Calculated properties

Task: estimate the r2SCAN+rVV10//rev-vdW-DF2 result for atomic nitrogen adsorbed as a layer on Co/Si-terminated CoSi₂(110) (1.21 nm² cell) (remark: not checked against measurements; the surface itself rearranges; lies above a mixture of thinner and denser layers in rev-vdW-DF2; may be too high, as it was run without spin).
Answer: mean formation energy per adsorbate (7.4 per nm², against N2(g)) -0.50 eV

Q: What does RPBE//rev-vdW-DF2 give for the reaction Rh(CH2CHCH2)(CO)2(g) + 17/2 O3(g) → Rh(s) + 3 CO2(g) + 2 CO(g) + 17/2 O2(g) + 5/2 H2O(g) (remark: this method missed its lab check, putting depositions too far uphill)?
A: The electronic reaction energy is -28.87 eV, the reaction free energy with each gas at 1 bar (200 °C) is -33.12 eV, the reaction free energy with each gas at 1 bar (300 °C) is -34.02 eV and the reaction free energy with each gas at 1 bar (400 °C) is -34.90 eV.

Q: What does rev-vdW-DF2 give for the decomposition of adsorbed C₂H₅ to adsorbed C₂H₄ and adsorbed H on the nitrogen-terminated (10-11) face of ε-TaN?
A: The C-H distance in the transition state (breaking bond) is 1.52 Å, the magnitude of the transition state's imaginary frequency (rigid slab) is 626 cm-1, the net Bader charge on the adsorbate in the transition state is -0.48 e and the zero-point correction to the forward barrier is -0.12 eV.

Q: What does r2SCAN+rVV10 give for the reaction Si-O + CH3OH → Si-OCH3 + H-O of one molecule with one Si-O bond in amorphous SiO2 (at one 1.64 Å bond picked for a low transition state, with the attacked Si bonded to 4 O, and the leaving O to 2 Si at an angle of 128° to the bond) (remark: not checked against measurements; a learned potential made the glass)?
A: The energy of the molecule beside the bond before it reacts (relative to the free gas and the empty glass) is -0.33 eV.

Task: estimate the r2SCAN+rVV10 on rescaled rev-vdW-DF2 geometries result for oxygen interstitial in the subsurface region of Ru(0001) (the most weakly bound atom of an adsorbed layer of 5.2 O atoms/nm² (3 per cell), with the others left on the surface, most stable site up to 2.15 Å deep) (remark: the same calculation in rev-vdW-DF2 missed its lab check on pure metals).
Answer: energy relative to O on the surface 3.10 eV

Task: estimate the B2GP-PLYP-D3(BJ)//ωB97X-D3(BJ) result for the gas-phase DEA reaction IrO₂Cl₂ + e⁻ → IrOCl₂⁻ + O (remark: not checked against measurements; spin-contaminated).
Answer: thermochemical threshold energy at 0 K 0.36 eV

Task: estimate the r2SCAN+rVV10 result for a single Cr atom adsorbed on a suspended 2H-WS₂ monolayer.
Answer: most stable charge with Fermi level in mid gap 1 e

Task: estimate the unimolecular rate theory on ωB97M(2)//PBE0-D3(BJ) result for gaseous Al(acac)I2 (10 Pa in 100 Pa of N2, acac: acetylacetonate) (remark: the same calculation in ωB97M-V missed its lab check on main-group rates; faster routes may be missing).
Answer: log10 of an upper bound on the total one-step unimolecular decomposition rate in s⁻¹ (100 °C) -27.5, log10 of an upper bound on the total one-step unimolecular decomposition rate in s⁻¹ (200 °C) -18.0, log10 of an upper bound on the total one-step unimolecular decomposition rate in s⁻¹ (300 °C) -12.4, log10 of an upper bound on the total one-step unimolecular decomposition rate in s⁻¹ (400 °C) -8.4 and temperature at which an upper bound on the total one-step unimolecular decomposition rate reaches 0.01 s⁻¹ 660 °C

Task: estimate the DD-RSH-CAM result for an Ag interstitial in A-type lanthanum oxide.
Answer: distance from the Ag atom to its nearest neighbour, O (charge +3) 2.25 Å, distance from the Ag atom to its nearest neighbour, O (charge +2) 2.23 Å, distance from the Ag atom to its nearest neighbour, O (charge +1) 2.42 Å and distance from the Ag atom to its nearest neighbour, O (charge -1) 2.52 Å

Task: estimate the r2SCAN+rVV10//rev-vdW-DF2 result for the reaction cyclo[C(CHCH2)CHCHCHCH]* → cyclo[C(CHCH)CHCHCHCH]* + H* on Al-terminated RuAl(100) (remark: the same calculation in rev-vdW-DF2 missed its lab check).
Answer: activation barrier from the adsorbed reactant 1.25 eV

Task: estimate the RPBE on rescaled r2SCAN geometries result for a free-standing 1.53 nm diameter [2-1-10] nanowire of hexagonal osmium in P6₃/mmc (36 atoms per repeat) (remark: this method missed its lab check on elements' work functions).
Answer: work function 4.89 eV

Q: What does B3LYP-D4/C-PCM with no outer waters give for [Pd(C₂H₈N₂)(H₂O)₂]2+ in water (square planar, singlet, ligand bound by 2 amine N; ligand, in any protonation state: ethylenediamine)?
A: The bond length from Pd to the ligand's amine N is 2.026 Å and the bond length from Pd to water is 2.096 Å.